Crystal & Space group & Functional & Enthalpy of formation [eV per atom] \\
\hline
C6H28As4N2O20Zn4 & P-1 & r2SCAN+rVV10 & -0.90 \\
AlAuCaMg & C2/m & r2SCAN & -0.56 \\
BiIn15 & P-6m2 & r2SCAN & 0.03 \\
H6IrK2Na & Fm-3m & r2SCAN & -0.46 \\